DFT results

Within PBEsol, HfZrCrN3 [P3m1] (remark: not the ground state) is found to have a magnetization M of 0.3 μB/atom.